Compound & System & Theory & Remark & Result \\
\hline
Si(100)-p(2×2) (clean, buckled dimers) & surface Si atom (bonded to 3 Si, and to Si of the adsorbate; 0.3 Å below the adsorbate-free surface's top heavy atom) beside reacted SiH3(NiPr2) (split into C6H16NSi (on Si) and H (on Si)), coverage 0.85 per nm² & r²SCAN ΔSCF on r²SCAN+rVV10 geometries & its lab check passed, but had no case like this; other products may be lower & BE(Si 2p3/2) relative to E$_{vac}$ of the surface prior to adsorption (single-line experimental calibration) 104.46 eV; binding energy offset of the silicon 2p3/2 photoemission peak from the substrate's own peak 0.22 eV; Si 2p3/2 CLS in the initial-state approximation, relative to the substrate peak 0.15 eV; relaxation contribution to the Si 2p3/2 chemical shift with respect to the substrate peak 0.07 eV \\
amorphous SiO2 with 4.1 OH per nm² & surface Si atom (bonded to 3 O, and to O of the adsorbate; 1.3 Å below the adsorbate-free surface's top heavy atom) beside reacted benzaldehyde (inserted into a surface Si-O bond), coverage 0.69 per nm² & HSE06 ΔSCF on r²SCAN+rVV10 geometries & its lab check passed, but had no case like this; one small patch, and a learned potential made the glass; the surface is metastable, as it has a lower form; other products may be lower & BE(Si 2p3/2) relative to E$_{vac}$ of the surface prior to adsorption (single-line experimental calibration) 109.00 eV; binding energy offset of the silicon 2p3/2 photoemission peak from the substrate's own peak 0.08 eV \\